DFT results

[DFT-PBEsol] Al3GaO6 (R-3), R-3 order with 50% unlike pairs: relative energy E_rel (reference: R3 ordering) = 3.244 meV per atom